YHf2Co9 (space group R-3m); r²SCAN; Y magnetic moment: -0.21 μ_B; Hf magnetic moment: -0.35 μ_B
BaMg₂Ir (space group #63); r²SCAN; distance between the nearest magnesium and iridium atoms: 2.72 angstrom; distance between the nearest barium and iridium atoms: 3.21 angstrom
GeNTe (space group #8); HSE06; computed smallest valence-to-conduction band separation at the same k-point: 2.23 eV; computed E_gap with SO coupling: 1.45 eV; computed direct gap E_g,dir with spin-orbit coupling included: 2.08 eV
LaGa₂Ge₂ (space group #139); r²SCAN; real part of the dielectric function at 633 nm: -8.0; imaginary part of the dielectric constant at a wavelength of 633 nm: 29